Crystal & Space group & System & Theory & Remark & Result \\
\hline
ferroelectric LiTaO3 & R3c & (11-20) surface, 7.8 Å film & SevenNet-l3i5 (machine-learned potential) & - & surface energy 1.2 J m-2 \\
CuAlGeSe$_{4}$ & #82 & point defect Hg$_{Al}$, 1 out of 5 & PBE & doubtful: it includes the strain energy of another functional's geometry & substitutional energy 2.3 eV \\